Calculated properties

* Ti–O bond cleavage in Ti(OH)3-OTi(OH)3 (a cluster model of TiO2) by aqueous NH2OH attacking through its O atom, 3 added explicit waters, c(etchant) = 1 mol/L, via initial addition of the new group to the metal: r2SCAN-D4/SMD//B3LYP-D4 (remark: this method missed its lab check; the change with temperature is unreliable; the metal has fewer neighbors than in many solids, so may react far more easily than its film; the metal may hold too few waters; ωB97M-V's barriers on metals are below measured ones; forms with a further bridge, which can be much lower, were left out) log10 of the Eyring rate per bond in s⁻¹ (80 °C, 1 mol/L of etchant) 6.1
* adsorbate-free Co (0001) facet, surface Co atom (bonded to 9 Co, and to W of the adsorbate; 0.1 Å below the adsorbate-free surface's top heavy atom) beside reacted WOCl4 (split into Cl3OW (on Co) and Cl (on Co)), coverage 1.19 × 10¹⁴ cm⁻²: PBEsol ΔSCF on r2SCAN+rVV10 geometries (remark: its lab check passed, but had no case like this; other products may be lower; about the mean of a spin-split line) core-level Co 2p3/2 binding-energy shift (relative to the substrate's own line) 0.16 eV
* clean (001) face of HfO2 in the monoclinic phase, surface Hf atom (bonded to 6 O; 0.9 Å below the adsorbate-free surface's top heavy atom) beside intact adsorbed trisilylamine, coverage 0.95 × 10¹⁴ cm⁻²: r2SCAN ΔSCF on r2SCAN+rVV10 geometries (remark: its lab check passed, but had no case like this; the surface is metastable, as it has a lower form; at best metastable, as a reacted form is lower; a bond of the surface opens; less sure for a transition metal in a compound) core-level Hf 4f7/2 binding-energy shift (relative to the substrate's own line) 0.10 eV, initial-state part of the Hf 4f7/2 shift (relative to the substrate's own line) -0.04 eV, final-state (screening) part of the Hf 4f7/2 shift (relative to the substrate's own line) 0.14 eV
* cubic Y2O3 [Ia-3], Ge on Y's site next to interstitial H, charge 0, C1 symmetry, local vibrational mode: the 3rd highest of 3, a bend or wag of H across its bond to O: r2SCAN harmonic wavenumber 748 cm-1, harmonic wavenumber (¹⁸O in place of ¹⁶O at an O 1.00 Å from the defect's H) 746 cm-1
* Wulff-shaped particle of θ (C2/m) Al2O3, no adsorbates, from bulk and surface energetics alone: r2SCAN+rVV10 (remark: this method missed its lab check) equivalent sphere diameter below which it is more stable than the α (corundum, R-3c) phase (at that phase's density) 4.2 nm
* reaction Cu(P(CH3)3)(Cp)* → Cu(P(CH3)3)* + (Cp)* on Al-terminated θ-CuAl2(001) precovered with 2.7 CH3CH(CH2)CH3 per nm², lateral cell area: 1.83 nm²: harmonic transition-state theory on r2SCAN+rVV10//rev-vdW-DF2 (remark: the same calculation in rev-vdW-DF2 missed its lab check on clean surfaces' barriers; the surface itself rearranges; a bond is so stretched that an adsorbate may be little more than its pieces; the layer rearranges into a higher form than its reference, and a lower one may exist; the saddle has no imaginary mode on a rigid slab; the search may have missed a lower arrangement of the layer; may be too fast, as any rise to the separated fragments isn't counted) log10 of the forward rate constant in s⁻¹ (200 °C) 9.5, log10 of the forward rate constant in s⁻¹ (300 °C) 10.0, log10 of the forward rate constant in s⁻¹ (400 °C) 10.4
* bare In0.5Ga0.5As (110) substrate, Cl atom (bonded to Ga of the surface) of reacted SiCl4 (split into Cl3Si (on As) and Cl (on Ga)), coverage 0.69 × 10¹⁴ cm⁻²: r2SCAN on r2SCAN+rVV10 geometries (remark: the alloy is an ordered stand-in; other products may be lower) Bader charge of Cl (ground state) -0.62 e, Bader charge of Cl (with the core hole, counting its charge) 0.06 e, adsorbate's gain of Bader electrons with the core hole (which overstates the charge transfer) 0.27
* a shorted capacitor of polar (Pca21) Hf0.5Zr0.5O2 (001) between Mo(110) electrodes, 8 cation planes thick, ordered alloy, bcc Mo strained to fit the film, abrupt single-domain model, polarization counted from cubic fluorite, with V in place of all the outermost cations and 1/2 O added for each outermost cation at its top interface, at the top electrode: r2SCAN+rVV10 (remark: this method missed its lab check; sensitive to spin; includes any change in the interface's bonding) change in the electron barrier on polarization switching (pointing away from the electrode minus toward it) -0.11 eV, effective screening length -0.009 Å
* hydroxylated anatase TiO2(001), OH_t density = 4.7 nm⁻² (t = terminal), reaction O-Ti(OEt)3* + H2O → O-Ti(OH)(OEt)2* + EtOH (co-reactant's ligand exchange; following O-H* + Ti(OEt)4 → O-Ti(OEt)3* + EtOH; the grafted Ti is bonded to one O and one OH of the surface), lateral cell area of 1.28 nm²: rev-vdW-DF2//r2SCAN+rVV10 (remark: r2SCAN+rVV10 missed its lab check on barriers) activation barrier (from the adsorbed state) 0.60 eV, transition-state energy (relative to the separated reactants) 0.13 eV, reverse barrier (from the adsorbed products) 0.65 eV, overall barrier (largest rise from any state to a later one, desorption included) 0.80 eV
* hydroxylated m-ZrO2(-111) at a bridging OH coverage of 4.5 nm⁻², intact adsorbed InMe3, coverage 0.75 × 10¹⁴ cm⁻²: r2SCAN on r2SCAN+rVV10 geometries (remark: a bond of the surface opens) shift of the vacuum level by the adsorbate (relative to the adsorbate-free surface) 0.29 eV
* amorphous In-Ga-Zn oxide (In:Ga:Zn = 1:2:1), Ga atom (bonded to 4 O at 1.83 to 1.96 Å), defect-free, quenched sample 8: HSE06 on r2SCAN geometries (remark: such values missed their lab check; a learned potential made the glass) quadrupole coupling C_Q of ⁷¹Ga -15.9 MHz
* W(110) (clean surface), ordered monolayer of the phosphonic acid C11H23O3P (R-PO(OH)2 → RPO3H* + ½ H2, R = undec-10-enyl), 4.04 molecules per square nanometre, with 2 in the computational cell: rev-vdW-DF2 (remark: this kind of calculation missed its lab check) monolayer thickness (from the uncoated surface's top atom to the molecules', not counting H) 13.2 Å
* amorphous InGaZnO4 with 6.9 OH groups/nm², Zr atom (in C4H12N2Zr; bonded to 2 N, and to 3 O of the surface) of the adsorbed product of the step O-H* + O-Zr(NMe2)3* → (O)2Zr(NMe2)2* + HNMe2 (earlier: Zr(NMe2)4 binds at O-H and loses NMe2 as HNMe2), coverage 0.86 × 10¹⁴ cm⁻²: r2SCAN+rVV10 (remark: one small patch, and a learned potential made the glass; the surface is metastable, as it has a lower form; the product may have lower forms) shortest bond length Zr-N 2.04 Å, longest bond length Zr-N 2.78 Å, shortest bond length Zr-O (to the surface) 1.96 Å, longest bond length Zr-O (to the surface) 2.05 Å, height above the adsorbate-free surface's top heavy atom -0.6 Å
* orthorhombic dimolybdenum carbide (Mo2C) [Pbcn], Sn substitutional on C (Sn_C), element-rich limits at μi = μi(pure element) or where a vacancy formation energy reaches zero, other compounds neglected: PBEsol on r2SCAN geometries (remark: not checked against measurements) solution energy (Mo-rich, Sn from bulk Sn) 6.91 eV, solution energy (C-rich, Sn from bulk Sn) 7.52 eV
* F interstitial in amorphous Ga-Zn-O (Ga:Zn = 1:1), averaged across sites, EF at the CBM, relative to half the F2 energy: HISS (remark: a learned potential made the glass; not checked against measurements) formation energy (charge -1) -4.31 eV
* the aqueous cleavage of the Al-P bond of Al(OH)2(H2O)-PH2 (a cluster model of AlP) by HF, 3 further explicit waters, etchant at 1 mol/L, a path on which the metal first binds the new group: DLPNO-CCSD(T)/CBS//B3LYP-D4 plus ωB97M-V/SMD solvation (remark: this method missed its lab check; includes the metal's uptake of water; the metal may hold too few waters) Gibbs energy of the reactant complex relative to the separated reactants (25 °C) -11.6 kJ/mol, Gibbs energy of the first transition state relative to the separated reactants (Al-F forms and 3 H transfers, 25 °C) 23.3 kJ/mol, Gibbs energy of the first intermediate relative to the separated reactants (with the bond whole and a new group other than water on the metal, 25 °C) -51.9 kJ/mol, Gibbs energy of the second transition state relative to the separated reactants (H transfer, 25 °C) -4.0 kJ/mol, Gibbs energy of the second intermediate relative to the separated reactants (with the bond whole and a new group other than water on the metal, 25 °C) -101.1 kJ/mol, Gibbs energy of the product complex relative to the separated reactants (25 °C) -124.3 kJ/mol